Calculated properties

r2SCAN on r2SCAN+rVV10 geometries predicts that one H2 molecule in SiO2 with an amorphous structure (most favorable site in one cell, center to nearest glass atom 3.12 Å before insertion, shortest contact after insertion 2.80 Å for H–O) (remark: not checked against measurements; a learned potential made the glass) has a solution energy E_sol (gas-phase reference, negative = bound) of -0.04 eV.
rev-vdW-DF2 on r2SCAN+rVV10 geometries gives one N2 molecule in Si4O5N2 with an amorphous structure (most favorable site in one cell, center to nearest glass atom 3.06 Å before insertion, shortest contact after insertion 2.93 Å for N–O) (remark: not checked against measurements; a learned potential made the glass) a solution energy E_sol (gas-phase reference, negative = bound) of -0.24 eV.
DFT (r2SCAN) predicts that an Li atom inserted into amorphous Zr2Al2O7 (q = +1 e, Fermi level in mid-gap, arithmetic mean over the global-minimum sites of the cells) (remark: not checked against measurements; a learned potential made the glass) has an insertion energy relative to bulk Li of -2.26 eV and a solution energy with a gas-phase Li atom as reference of -3.84 eV.
RPBE on r2SCAN geometries predicts that a W-for-Sc substitution in scandium trialuminide (Al3Sc) (Pm-3m) (rich limits from the elemental reference phases or the onset of spontaneous vacancy formation, neglecting secondary compound phases) (remark: not checked against measurements) has an E_sol(W), Al-rich, μ_W = E_bulk(W) of 0.44 eV and an E_sol(W), Sc-rich, μ_W = E_bulk(W) of 2.19 eV.